Computed values

| Crystal | Symmetry | Case | Theory | Remark | Result |
|---|---|---|---|---|---|
| AuBa<sub>2</sub>O<sub>4</sub>(001) slab | I4/mmm | 19.3 Å film | r2SCAN+D3(BJ) | - | average DOS within approximately ±0.2 eV of the Fermi level 0.086 states/eV per atom |
| Al<sub>12</sub>Ti(001) slab | Im-3 | 3.8 Å film | HSE06 hybrid DFT | - | calculated band gap E<sub>g</sub> 0.00 eV |
| CrB-type GaLa(100) slab | - | 8.9 Å film | DFT (PBEsol) | - | work function Φ 2.87 eV |
| N<sub>6</sub>NbTa<sub>4</sub>V | P-6 | neutral N-site vacancy, 36-atom cell | r2SCAN meta-GGA | - | average DOS within approximately ±0.4 eV of the Fermi level 0.190 states/eV per atom; spin polarization ratio near the Fermi energy 15.10 %; total spin moment per cell 1.31 Bohr magnetons; largest on-site spin moment 0.916 Bohr magnetons |
| V4GaS8 | F-43m | (001) surface, 4.8 Å film | DFT (PBEsol) | - | surface energy γ 0.44 J/m2 |
| ordered In<sub>0.5</sub>Al<sub>0.5</sub>As | Amm2 | neutral As-site vacancy (next to 3 Al, 1 As and 1 In), 48-atom cell | r2SCAN meta-GGA | - | average DOS within approximately ±0.4 eV of the Fermi level 0.283 states/eV per atom |
| ScTaCr4 | F-43m | neutral Cr vacancy, 24-atom cell, from the pure elements | DFT-LDA | doubtful: it includes the strain energy of another functional's geometry | formation energy 3.88 eV |
| Ba5Ta4O15 | P-3m1 | Cd substituting for Ta (3-fold site), 1 in 4 | GW (G0W0 from HSE06) | - | calculated E<sub>gap</sub> (HOMO-LUMO) 2.248 eV |
| ordered LaIn<sub>0.5</sub>Ga<sub>0.5</sub>O<sub>3</sub> | P2<sub>1</sub>/c | - | TM | doubtful: it includes the strain energy of another functional's geometry | formation enthalpy -2.75 eV per atom |
| Ge<sub>4</sub>Ni<sub>3</sub>Pd<sub>4</sub>V | P-4m2 | Al substitutional on Ni (site 3 of 3), 1 in 12 | MGGAC | doubtful | total spin moment per cell 9.649 Bohr magnetons |
| PdTa<sub>3</sub> | Pm-3n | neutral Pd-on-Ta antisite, 32-atom cell, Pd-rich | DFT (PBEsol) | - | formation energy -0.34 eV |
| MoRuTaV | P4mm | Ti substitutional on Mo, 1 in 8 | r2SCAN meta-GGA | - | substitution energy 0.28 eV |